First-principles data

compound  case  functional  remark  stable charge across the gap of Si0.5Ge0.5 [e]
an O vacancy with added 2 H near the interface of SiO2 on relaxed Si0.5Ge0.5(001)  0.0 Å into the amorphous SiO2 from interface 1  TASK  one site in one model; shallow levels aren't counted  0.00